Compound	Symmetry	System	Functional	Remark	Result
Y_Hf + V_O complex at the (010)-plane 180° domain wall in Pca2₁ orthorhombic Hf₀.₅Zr₀.₅O₂	-	with the tetragonal pattern kept and the polar layers in register, cations ordered in planes that alternate along c, charge +1, defect at (0, 0, 0) and (-0.25, -0.25, -0.25) of the non-polar parent's cell, 3-fold O site, one defect per 53 Å² of wall	LDA on r2SCAN+rVV10 geometries	not checked against measurements; uncorrected for its images' field, which can attract the wall; the defect changes its form as the wall passes	size of its energy difference between the two domains 0.109 eV
the transition state of the gas-phase ligand exchange TiCpCl3 + Si2H6 → TiHCpCl2 + SiH3SiH2Cl	-	singlet path	ωB97X-D3(BJ)	-	magnitude of the imaginary frequency 228 cm-1; Ti-Si distance (additional bond between the two reactants) 3.10 Å; Ti-Si Mayer bond order (additional bond between the two reactants) 0.22; total Hirshfeld charge on the first reactant's atoms 0.05 e
(Mg, Ti)-codoped w-GaN with Mg on 8.33% and Ti on 8.33% of cation sites	-	(0001) film at -2% biaxial strain, one quasi-random Ga40Mg4Ti4N48 cell	DFT-PBEsol	not checked against measurements	electromechanical coupling kt² 1.1 %
Ti₃SiC₂	P6₃/mmc	aluminum diffusing by the vacancy mechanism, on Si's site, paired with a vacancy of Si	DFT-r2SCAN	not checked against measurements; activation energies built on it missed their lab check	migration barrier (within the (001) plane) 1.03 eV; top of the highest hop in which the guest moves (above the lowest guest-vacancy pair) 1.03 eV
Si(001) 2×1 surface without co-adsorbates	-	reaction SiH3* → SiH2* + H* (decomposition of an adsorbed fragment; the group's H moves to a surface Si atom that is three or more bonds from its site, and its Si atom bonds to a surface Si atom that is two bonds from its site) at the two atoms of one dimer (Ge-SiH3 and Ge-H), 2.36 nm² cell	transition-state theory on r2SCAN+rVV10	this method missed its lab check on barriers; a bare dimer is flat rather than buckled in some state; a lower path may exist; a spin crossing wasn't calculated	log10 of the rate constant of crossing the barrier in s⁻¹ (400 °C) 6.7; log10 of the rate constant of crossing the barrier in s⁻¹ (600 °C) 8.1; log10 of the rate constant of crossing the barrier in s⁻¹ (800 °C) 8.9; log10 of the rate constant of crossing the barrier in s⁻¹ (1000 °C) 9.5
gaseous RhO3	-	name: rhodium trioxide	ωB97M-V//ωB97X-D3(BJ)	not checked against measurements; spin-contaminated; a ground state's spin is unsure	adiabatic ionization energy 11.35 eV
H adlayer on the Ru(101̄5) surface	-	1.35 nm² cell	rev-vdW-DF2	-	work function (8.9 per nm²) 5.34 eV; mean Bader charge per adsorbate (8.9 per nm²) -0.24 e; work function (11.8 per nm²) 5.32 eV; mean Bader charge per adsorbate (11.8 per nm²) -0.23 e; work function (14.8 per nm²) 5.52 eV; mean Bader charge per adsorbate (14.8 per nm²) -0.21 e
anatase TiO₂	-	vacancy–hydrogen defect pair (V_O–Hᵢ), in its lowest form at each charge	DFT-HSE06	an unsure charge correction; the pair may not be bound; not checked against measurements	change in formation energy at a hydrostatic volume change of +1.5% (charge +3, Fermi level at the valence band top) -233 meV; change in formation energy at +2% biaxial strain in the (001) plane (charge +3, Fermi level at the valence band top) -304 meV; change in formation energy at +1% strain under uniaxial stress along [100] in the most favourable orientation (charge +3, Fermi level at the valence band top) -118 meV
gaseous OtBu	-	name: tert-butoxyl radical	CCSD(T)//ωB97X-D3(BJ)	-	adiabatic electron affinity 1.89 eV
BuNH2 adsorbed on Si(100)-(2×1), with one Cl on each dimer atom	-	coverage 0.85 per nm², intact	RPBE-D3//r2SCAN+rVV10	not checked against measurements	adsorption energy (negative if bound) -0.30 eV
a-HfO₂ with a surface OH coverage of 6.7 per nm²	-	reaction [C4H9S]* + MoO2Cl2 → Cl* + [C4H9S]MoO2Cl at a full inhibitor layer of butanethiol (bound by BuSH + OH* → C4H9S* + H2O; 3.3 per nm²), 1.19 nm² cell, gas at 10 Pa	transition-state theory on optB88-vdW//r2SCAN+rVV10	not checked against measurements; from a constrained structure, not a true saddle; one patch of a glass that a learned potential made; the constraint may raise the top; the products lie above the transition state; with estimated vibrations	Arrhenius activation energy of the reaction from the adsorbed state (400 °C) 0.59 eV; log10 of the rate constant of the reaction from the adsorbed state in s⁻¹ (400 °C) 8.8; log10 of the reaction probability per collision (400 °C) -0.5
RuSi	Pm3̄m	carbon at an interstitial site, under 1 bar each of CH4 and H2, if no compound forms	DFT-r2SCAN	not checked against measurements	log10 of the solubility in C atoms per host atom (100 °C) -55.5; log10 of the solubility in C atoms per host atom (400 °C) -28.4; log10 of the solubility in C atoms per host atom (800 °C) -15.6
gas-phase dissociative electron attachment e⁻ + PCl2(NEtMe) → PCl(NEtMe) + Cl⁻	-	-	CCSD(T)//ωB97X-D3(BJ)	not checked against measurements	thermochemical threshold energy at 0 K -0.04 eV
amorphous InGaZnO₄ with a low mass density of 5.53 g cm⁻³	-	Ga atom (bonded to 4 O; 3.71 Å from the defect) at interstitial H (charge +1; as a hydroxyl; nearest metals Zn at 2.6 Å, In at 2.7 Å, In at 2.8 Å, Ga at 3.2 Å and Ga at 3.2 Å)	DFT-r2SCAN	not checked against measurements; a learned potential made the glass; includes a lasting rearrangement of the glass; without the cell's charged background, about 0.2 eV higher per unit of positive charge; with the core hole its sign may differ	initial-state Ga 1s binding-energy shift (relative to its element's mean in the defect-free film) 0.50 eV; initial-state Ga 1s binding-energy shift (relative to the same atom without the defect) -0.02 eV
the gas-phase dissociative electron attachment e⁻ + Ru(CO)4(N2) → Ru(CO)3(N2)⁻ + CO	-	-	ωB97M-V//ωB97X-D3(BJ)	not checked against measurements	thermochemical threshold energy at 0 K -0.23 eV
gaseous AlH(OH)2	-	name: hydridodihydroxoaluminium	ωB97X-D3(BJ)	-	Hirshfeld charge on the Al atom 0.63 e; Hirshfeld charge on the lone H on the central Al -0.15 e; Hirshfeld charge on each hydroxo ligand -0.25 e
bare TiSi₂ (001) substrate (C54 phase)	-	surface Ti atom (bonded to 8 Si, and to In of the adsorbate; 0.1 Å below the adsorbate-free surface's top heavy atom) beside reacted InMe3 (split into C2H6In (on Si and Ti) and CH3 (on Si)), coverage 0.64 per nm²	r2SCAN+rVV10	the thin slab distorts; the surface is metastable, as it has a lower form; other products may be lower	shortest bond length Ti-Si 2.50 Å; longest bond length Ti-Si 2.95 Å; bond length Ti-In (to the adsorbate) 3.29 Å
NiSi	Pnma	unsupported (001) film with a thickness of 0.56 nm, made, 8 atomic layers, both faces Si-terminated and cut 0.59 Å above the next Ni layer, 300 K, current along [100]	PBEsol on rescaled r2SCAN geometries	not checked against measurements; a slightly lower magnetic state may exist	ballistic conductance per width 4.88 G₀/nm; ballistic conductance per cross-sectional area 0.680 ×10¹⁵ S/m²; ratio to the bulk's ballistic conductance per area 1.04; ratio to the bulk's conductivity (at the same constant relaxation time) 0.579
TiN (100), bare	-	reaction MoOF4 → MoOF3* + F* at a full inhibitor layer of butanethiol (bound by BuSH → C4H9S* + ½ H2; 5.6 per nm²), less one molecule per cell,, 1.78 nm² cell, gas at 10 Pa	transition-state theory on r2SCAN+rVV10	not checked against measurements; from a constrained structure, not a true saddle; the adsorbed precursor is ionized, so this holds only at about one per cell; the inhibitors move aside, over an unknown barrier; the reference layer relaxed to a lower form; the top may be a constrained point on the way into the layer; with estimated vibrations	Arrhenius activation energy of the reaction from the adsorbed state (400 °C) 0.09 eV; log10 of the prefactor of the reaction from the adsorbed state in s⁻¹ (400 °C) 12.2; log10 of the rate constant of the reaction from the adsorbed state in s⁻¹ (400 °C) 11.5; log10 of the forward rate per site in s⁻¹, ignoring the reverse reaction (400 °C) 4.1
GaN(0001) with three OH and one H₂O per four surface Ga atoms (one adsorbate on each)	-	band of the rock of OH2 bonded to Ga (3 modes per cell), 1.0 nm² cell	DFT-PBEsol	not checked against measurements; the slab has an unscreened polarization field	infrared intensity (per cell, field normal to the surface) 10 km/mol
Al- and Ta-codoped o-ZrO₂ (Pca2₁), Al at 6.25% and Ta at 6.25% of the cation sublattice	-	stress-free, one quasi-random Zr28Al2Ta2O64 cell, uniform polarization reversal with the polar and spacer layers swapping roles	r2SCAN+rVV10	not checked against measurements	energy of the reversed state relative to the start, with the dopants left in place 9.3 meV per formula unit; spontaneous polarization (half the charge switched along c) 46.7 μC/cm²
amorphous In-Zn-O with In:Zn = 1:3	-	Zn atom (bonded to 4 O; 3.27 Å from the defect) at interstitial H (charge +1; as a hydroxyl; nearest metals Zn at 2.3 Å, In at 2.5 Å, Zn at 2.7 Å, Zn at 2.7 Å and Zn at 2.8 Å)	DFT-r2SCAN	not checked against measurements; a learned potential made the glass; includes a lasting rearrangement of the glass; without the cell's charged background, about 0.2 eV higher per unit of positive charge; with the core hole its sign may differ	initial-state Zn 1s binding-energy shift (relative to its element's mean in the defect-free film) -0.11 eV; initial-state Zn 1s binding-energy shift (relative to the same atom without the defect) 0.00 eV
bare Cu(111) surface	-	reaction EtI → C2H4I* + H* (by C-H scission; EtI = iodoethane), 0.88 nm² cell	rev-vdW-DF2//r2SCAN+rVV10	r2SCAN+rVV10 missed its lab check on barriers; a lower path may exist	activation barrier (from the adsorbed state) 1.55 eV; transition-state energy (relative to the separated reactants) 0.89 eV
Mo	Im3̄m	carbon at an interstitial site	PBEsol + defect scattering theory	-	residual resistivity in the dilute limit 5.17 μΩ cm per at.%